crystal	case	method	remark	result
aqueous Si–N cleavage of the SiF3-NHSiH3 cluster model of SiN_x with water as the reactant and H2SO4 as the promoter	extra explicit H2O: 3, etchant: 1 mol/L, preassociated, mechanism: associative	LC-ωPBE-D3(BJ)/SMD//B3LYP-D4	this method missed its lab check; no saddle was found, so a constrained structure stands in for it	G(TS5, Si–N cleavage) − G(separated reactants) at 25 °C 18.5 kJ/mol
aqueous Si-N scission of Si(NHSiH3)F2-NHSiH3 (SiN cluster model) by 2 HF	extra explicit H2O: 3, etchant: 1 mol/L, preassociated, mechanism: associative	ωB97M-V/C-PCM//B3LYP-D4	this method missed its lab check	Gibbs energy at 25 °C of transition state 5 (2 hydrogen transfers) with respect to the infinitely separated reactants -26.8 kJ/mol; ΔG of the fifth intermediate (adduct) vs. separated reactants at 25 °C -58.0 kJ/mol; ΔG(isolated reactants → TS6) at 25 °C with the Si-N bond breaking in TS6 -13.4 kJ/mol; Gibbs free energy of the product complex relative to the separated reactants at 25 °C -83.0 kJ/mol
cleavage by aqueous HCl of the Ge–N bond in a GeF3-NHGe(OH)3 cluster modeling the oxidized surface of germanium nitride	extra explicit H2O: 3, etchant: 1 mol/L, preassociated, mechanism: associative	r2SCAN-D4/SMD//B3LYP-D4	this method missed its lab check; no saddle was found, so a constrained structure stands in for it	G(TS5, Ge–N cleavage) − G(separated reactants) at 25 °C -26.4 kJ/mol